{"formula": "the gas-phase dissociative electron attachment e⁻ + Se(NEtMe)(OH) → Se(NEtMe) + OH⁻", "xc": "r²SCAN-D4//ωB97X-D3(BJ)", "remark": "not checked against measurements", "0 K thermochemical limit for the reaction [eV]": 0.84}
{"formula": "reaction WO(OH)(g) + e⁻ → WO(g) + OH⁺(g) + 2e⁻", "xc": "B2GP-PLYP-D3(BJ)//ωB97X-D3(BJ)", "remark": "not checked against measurements; a ground state's spin is unsure", "0 K thermochemical limit for the reaction [eV]": 17.75}
{"formula": "the gas-phase ion-pair formation e⁻ + MoMeCl3 → MoMeCl2⁺ + Cl⁻ + e⁻", "xc": "B2GP-PLYP-D3(BJ)//ωB97X-D3(BJ)", "remark": "not checked against measurements", "0 K thermochemical limit for the reaction [eV]": 8.62}
{"formula": "gas-phase dissociative electron attachment e⁻ + InMe2(OPh) → InMe(OPh) + CH3⁻", "xc": "PBE0-D3(BJ)//ωB97X-D3(BJ)", "remark": "not checked against measurements", "0 K thermochemical limit for the reaction [eV]": 2.64}
{"formula": "dissociative electron attachment to gas-phase BF(OH) forming OH⁻ and BF", "xc": "PBE0-D3(BJ)//ωB97X-D3(BJ)", "remark": "not checked against measurements", "0 K thermochemical limit for the reaction [eV]": 2.66}
{"formula": "gas-phase dissociative electron attachment e⁻ + CH2=CMeCOOMe → CH3C(CH2)CO2 + CH3⁻", "case": "parent molecule: methyl methacrylate", "xc": "B2GP-PLYP-D3(BJ)//ωB97X-D3(BJ)", "remark": "not checked against measurements", "0 K thermochemical limit for the reaction [eV]": 3.65}
{"formula": "process e⁻ + RuH(CO)₂ → RuH(CO)⁻ + CO (DEA, gas phase)", "xc": "CCSD(T)//ωB97X-D3(BJ)", "remark": "not checked against measurements; a ground state's spin is unsure", "0 K thermochemical limit for the reaction [eV]": 0.46}
{"formula": "the gas-phase dissociative electron attachment e⁻ + TiH2Cl2 → TiH2Cl + Cl⁻", "xc": "B2GP-PLYP-D3(BJ)//ωB97X-D3(BJ)", "remark": "not checked against measurements", "0 K thermochemical limit for the reaction [eV]": 0.92}
{"formula": "fragmentation of a free GeCl molecule into the Ge⁻ anion and atomic chlorine upon electron capture", "xc": "r²SCAN-D4//ωB97X-D3(BJ)", "remark": "not checked against measurements", "0 K thermochemical limit for the reaction [eV]": 2.73}
{"formula": "the gas-phase dissociative electron attachment e⁻ + NbO(NH2) → Nb(NH2) + O⁻", "xc": "ωB97M-V//ωB97X-D3(BJ)", "remark": "not checked against measurements", "0 K thermochemical limit for the reaction [eV]": 5.74}
{"formula": "the gas-phase ion-pair formation e⁻ + HfF2(OH)2 → HfF(OH)2⁺ + F⁻ + e⁻", "xc": "PBE0-D3(BJ)//ωB97X-D3(BJ)", "remark": "not checked against measurements", "0 K thermochemical limit for the reaction [eV]": 10.45}
{"formula": "the gas-phase dissociative electron attachment e⁻ + W(CO)2(NO) → W(CO)2⁻ + NO", "xc": "PBE0-D3(BJ)//ωB97X-D3(BJ)", "remark": "not checked against measurements", "0 K thermochemical limit for the reaction [eV]": 1.75}
{"formula": "appearance of Cl⁺ from gaseous ZrOCl under electron impact (co-products: ZrO + 2 e⁻)", "xc": "CCSD(T)//ωB97X-D3(BJ)", "remark": "not checked against measurements; some of this molecule's thresholds have a large triples correction; a ground state's spin is unsure", "0 K thermochemical limit for the reaction [eV]": 17.63}
{"formula": "dissociative ionization of gaseous CH₂FCF₃ to CF₃⁺ + CH₂F + 2e⁻ by electron impact", "case": "parent molecule: 1,1,1,2-tetrafluoroethane", "xc": "r²SCAN-D4//ωB97X-D3(BJ)", "0 K thermochemical limit for the reaction [eV]": 12.92}
{"formula": "gas-phase DEA channel BH₂(CH=CH2) + e⁻ → C₂H₃⁻ + BH₂", "xc": "PBE0-D3(BJ)//ωB97X-D3(BJ)", "remark": "not checked against measurements", "0 K thermochemical limit for the reaction [eV]": 4.39}
{"formula": "dissociative ionization of gas-phase FeI₂(CO) by electron impact to give FeI(CO)⁺ + I + 2e⁻", "xc": "B2GP-PLYP-D3(BJ)//ωB97X-D3(BJ)", "remark": "not checked against measurements; includes a large, rough spin-orbit shift", "0 K thermochemical limit for the reaction [eV]": 10.30}
{"formula": "gas-phase ion-pair formation e⁻ + GeHEt3 → GeHEt2⁻ + C2H5⁺ + e⁻", "xc": "PBE0-D3(BJ)//ωB97X-D3(BJ)", "remark": "not checked against measurements", "0 K thermochemical limit for the reaction [eV]": 10.04}
{"formula": "electron-induced dipolar dissociation of gaseous Si₃H₈ into H⁻ and SiH(SiH₃)₂⁺", "xc": "PBE0-D3(BJ)//ωB97X-D3(BJ)", "remark": "not checked against measurements", "0 K thermochemical limit for the reaction [eV]": 10.36}
{"formula": "gas-phase dipolar dissociation e⁻ + Sb(NH₂) → Sb⁺ + NH₂⁻ + e⁻", "xc": "PBE0-D3(BJ)//ωB97X-D3(BJ)", "remark": "not checked against measurements; a ground state's spin is unsure; an atom's spin-orbit lowering may be too small", "0 K thermochemical limit for the reaction [eV]": 10.55}
{"formula": "dissociative ionization of gaseous CoI(CO)₃ to CoI(CO)₂⁺ + CO + 2e⁻ by electron impact", "xc": "PBE0-D3(BJ)//ωB97X-D3(BJ)", "remark": "not checked against measurements; a ground state's spin is unsure", "0 K thermochemical limit for the reaction [eV]": 9.47}
{"formula": "the gas-phase dissociative ionization e⁻ + AsH2(vinyl) → AsH(vinyl) + H⁺ + 2 e⁻", "xc": "ωB97M-V//ωB97X-D3(BJ)", "remark": "not checked against measurements", "0 K thermochemical limit for the reaction [eV]": 16.39}
{"formula": "formation of the AlCl⁺/SiH₃⁻ ion pair in electron collisions with free Al(SiH₃)Cl molecules", "xc": "r²SCAN-D4//ωB97X-D3(BJ)", "remark": "not checked against measurements", "0 K thermochemical limit for the reaction [eV]": 8.90}
{"formula": "the gas-phase ion-pair formation e⁻ + PbCl4 → PbCl3⁺ + Cl⁻ + e⁻", "xc": "PBE0-D3(BJ)//ωB97X-D3(BJ)", "remark": "not checked against measurements", "0 K thermochemical limit for the reaction [eV]": 8.24}
{"formula": "gas-phase dissociative ionization e⁻ + SeMe(SiH3) → SeMe⁺ + SiH3 + 2 e⁻", "xc": "PBE0-D3(BJ)//ωB97X-D3(BJ)", "remark": "not checked against measurements", "0 K thermochemical limit for the reaction [eV]": 11.87}